PBEsol gives ScGaN2 (scandium gallium nitride) (No. 26) (constrained to the ScAlN2 lattice) a mean nearest-neighbour distance of 1.951 Å and a ⟨d⟩ from the Ga site to its 4 NNs of 1.970 Å.
PBEsol predicts that RbNaMg2P2 (P4mm) (on the lattice of KNaMg2P2) has a mean nearest-neighbour distance of 2.798 Å and a ⟨d⟩ from the Rb site to its 13 NNs of 3.468 Å.